First-principles data

With DFT (r2SCAN), we obtain for SnPt3Mg6 (space group P4/mmm) a calculated band gap of 0.00 eV.